Simulation summary

* Sc3Co2Pd (1 1 0) (P4/mmm, No. 123), 6.7 Å slab: LDA (remark: doubtful: it includes the strain energy of another functional's geometry) surface energy 1.98 J/m2
* PtIn2 (1 0 1) (I4/mcm, No. 140), 8.5 Å slab: PBEsol surface energy 0.91 J/m2